Compound; Symmetry; Case; Method; Remark; Result
RhLaPF; P4/nmm, #129; neutral antisite phosphorus on the rhodium sublattice (PRh), 32-atom simulation cell, with respect to the elemental phases; PET-MAD-S 1.6 (machine-learned potential); -; formation energy E_f 2.91 eV
LaNiBi; F-43m; -; DFT (PBEsol); -; enthalpy of formation -0.71 eV atom⁻¹
intermetallic Mg₂IrAl₃; P6₃/mmc, #194; neutral antisite iridium on the aluminum sublattice (IrAl), 36-atom simulation cell, with respect to the elemental phases; DFT-LDA; doubtful: it includes the strain energy of another functional's geometry; formation energy E_f -0.86 eV
Fe3Pt4Ni2; C2/m; (100) surface, 7.8 Å film; r²SCAN+rVV10; -; electron work function 4.44 eV
LuBiO₃ (lutetium bismuth oxide); Pnma, #62; (100) surface, 9.1 Å slab; HSE06 hybrid DFT; -; ionisation energy 6.08 eV
Rb₂AsOF₅; I4mm, #107; (100) surface, 11.8 Å slab; HSE06 hybrid DFT; -; theoretical smallest direct gap 5.400 eV
Sc₃PdAl₃Si₂ (scandium palladium aluminum silicide); P6̄2m, #189; -; PET-OMAD-S (machine-learned potential); -; bulk modulus B0 104 GPa
SrInAlTe₄ (strontium indium aluminum telluride); -; (100)-oriented film, ~12 Å thick, indexed on the ordered crystal's axes; optB88-vdW; -; theoretical band gap 1.11 eV
Ag2Cu7; I4/mmm; (110) surface, 3.9 Å film; r²SCAN+SOC; -; electron work function 4.66 eV
Hf2CN4; P-3m1; (11-20) surface, 3.5 Å film; r2SCAN meta-GGA; -; ionisation energy 4.98 eV
intermetallic FePt₈; I4/mmm, #139; (100) surface, 8.3 Å slab; HSE06 hybrid DFT; doubtful: it includes the strain energy of another functional's geometry; surface energy per unit area 2.23 J/m²
SnGe₂Si₃N₈; Imm2, #44; neutral vacant nitrogen site (VN) (next to 2 Ge and 2 Si), 28 atoms/cell; r2SCAN meta-GGA; doubtful; "total magnetic moment per cell 0.418 Bohr magnetons; largest on-site spin moment 0.057 Bohr magnetons"
Mo₆SbAs; Pm3̄, #200; -; WC; -; density of states within about 0.4 eV of the Fermi energy 0.709 states/eV per atom
SrSbH; P1, #1; -; r2SCAN meta-GGA; -; cell volume per atom 25.7 Å^3/atom
ScMg₂SbO₆; R3, #146; neutral vacant antimony site (VSb), 40 atoms/cell; DFT (PBEsol); -; "total magnetic moment per cell 5 Bohr magnetons; largest on-site spin moment 0.622 Bohr magnetons"
MgRu₂Ge₂ (magnesium ruthenium germanide); I4/mmm, #139; lead atom occupying a magnesium lattice site (PbMg), substituted fraction x = 1/5; DFT (PBEsol); -; density of states within about 0.4 eV of the Fermi energy 0.416 states/eV per atom
Ni₂HfGe₂ (nickel hafnium germanide); P4/nmm, #129; -; r2SCAN meta-GGA; -; "a 3.765 angstrom; c 10.19 angstrom; crystallographic density Dx 10.15 g/cm^3; nearest-neighbor distance averaged over all atoms 2.411 angstrom; minimum distance between any two atoms 2.261 angstrom"
intermetallic Co₂NiGa₃; P4/mmm, #123; (110) surface, 3.9 Å slab; r²SCAN+rVV10; -; magnetic moment per atom 0.57 Bohr magnetons per atom
intermetallic Fe₄CoGa₂; R3̄m, #166; -; r2SCAN meta-GGA; -; "density of states within about 0.2 eV of the Fermi energy 0.606 states/eV per atom; spin polarization around the Fermi energy -42.21 %; largest on-site spin moment 2.716 Bohr magnetons"
intermetallic Sc₃RuCo₂Sn₃; P6̄2m, #189; -; PET-OMat-S (machine-learned potential); -; lowest Γ-point phonon frequency excluding acoustic modes (imaginary reported as negative) 72.57 cm^-1
Sr3P2; P-3m1; -; DFT (PBEsol); -; "a 5.084 angstrom; c 6.577 angstrom"
IrBaGeO₆; P312, #149; (112̄0) surface, 5.1 Å slab; r2SCAN meta-GGA; not the ground state; "nearest-neighbor distance averaged over all atoms 1.852 angstrom; z_max − z_min of the slab's atomic positions 5.269 angstrom; minimum distance between any two atoms 1.688 angstrom"
chalcopyrite silver aluminum sulfide; -; tin atom occupying a silver lattice site (SnAg), substituted fraction x = 1/8; HSE06 hybrid DFT; -; theoretical energy gap between occupied and unoccupied states 0.000 eV
Zr₂Hf₅C₃N₄; Cm, #8; selenium atom occupying a nitrogen lattice site (SeN) (site 3 of 4), substituted fraction x = 1/12; r2SCAN meta-GGA; -; density of states within about 0.4 eV of the Fermi energy 0.245 states/eV per atom